Computed values

PET-OMAD-S (machine-learned potential) run on BaCaAuBi in F-43m finished: longitudinal acoustic velocity (polycrystalline average) = 2.564 km/s, vt (polycrystal) = 1.112 km/s, elastic Debye temperature θD = 119.6 K
PBEsol run on GaAl4Sb5 in Cm finished: computed Eg^dir = 1.101 eV; vs experimental value: Al0.8Ga0.2Sb (alloy, F-43m): band gap 1.49 eV (300 K, cast ingot, p-type 8.6e17 to 2.8e18 cm-3, optical)
PET-OMAD-S (machine-learned potential) run on In4Ga3Sb3As4 in R3m finished: lowest zone-center optical phonon frequency (negative if imaginary) = 22.51 cm^-1
HSE06 run on hexagonal AlC2MgV4 in P-6m2 finished: ΔHf = -0.49 eV/atom
LDA run on rhombohedral Ba2BiI in R-3m finished: directional harmonic mean hole mass ⟨1/mh*⟩⁻¹ = 0.394 mₑ
SCAN+rVV10 run on hexagonal caesium bromide in P63/mmc, started as P63/mmc finished: mean atomic volume = 46.7 Å³/atom
r2SCAN+D3(BJ) run on orthorhombic STa6Te3 in Amm2 finished: mean atomic volume = 21.4 Å³/atom
PBEsol run on Li3Au3H4F2 in Cm finished: mean atomic volume = 11.1 Å³/atom
PBEsol run on MgCd3S4 in C2/m, on the lattice of MgCd3Se4 finished: lowest zone-center optical phonon frequency (negative if imaginary) = -30.37 cm^-1
r2SCAN run on rhombohedral Al7N4Sb3 in R3m (remark: doubtful) finished: DOS within ~0.4 eV of EF = 0.181 states/eV per atom
HSE06 run on monoclinic Cd2K2OSe2 in C2/m, -3% biaxial strain in the (010) plane finished: computed E_gap = 2.40 eV
TM run on orthorhombic InSTe in Cmcm finished: mean atomic volume = 25.8 Å³/atom
r2SCAN run on tetragonal CuNiSi2Zr in I-4m2 finished: computed E_gap = 0.00 eV
PET-OMAD-S (machine-learned potential) run on cubic AlPtSn in F-43m finished: ΔHf = -0.67 eV/atom
LMBJ run on rhombohedral PdSeSr2 in R-3m finished: conduction-band effective mass = 0.21 mₑ
r2SCAN run on rhombohedral MoO6W in R3m (remark: doubtful) finished: directional harmonic mean hole mass ⟨1/mh*⟩⁻¹ = 1.692 mₑ